Al4Ca (space group I4/mmm), antisite Al on the Ca sublattice
functional: r²SCAN
relaxation volume (180-site supercell): -2.2 Å³
distance from the defect atom to the nearest Al atom: 2.90 Å
displacement of the Al defect atom from the center of its site: 0.65 Å